| Crystal | Case | Method | Remark | Result |
|---|---|---|---|---|
| SiO₂(101) (α-cristobalite, 4.9 Cl nm⁻²) | surface Si atom (bonded to 3 O and Cl; 2.4 Å below the surface's top heavy atom; one of 4 alike) | PBEsol ΔSCF on r2SCAN+rVV10 geometries | its lab check passed, but had no case like this | Si 2p3/2 BE (vs. E_vac, one-point calibration to experiment) 108.93 eV; Si 2p3/2 BE shift from the substrate signal 0.16 eV |
| p(2×2) asymmetric-dimer reconstruction of clean Si(100) | surface Si atom (bonded to 3 Si, and to C of the adsorbate; 0.5 Å below the adsorbate-free surface's top heavy atom) beside intact adsorbed Mo(CO)6, adsorption density 0.85 nm⁻² | PBEsol ΔSCF on r2SCAN+rVV10 geometries | its lab check passed, but had no case like this; at best metastable, as a reacted form is lower | Si 2p3/2 binding energy (referenced to the vacuum level of the adsorbate-free surface, calibrated to one measured line) 104.34 eV; Si 2p3/2 BE shift from the substrate signal 0.00 eV |